DFT results

[revTPSS] NiAs-type MgSe: total energy with respect to the NaCl-type structure = 12.85 meV atom⁻¹